Crystal & Symmetry & Functional & E_f [eV/atom] \\
\hline
Na2AgBi & Cmcm & r2SCAN & -0.36 \\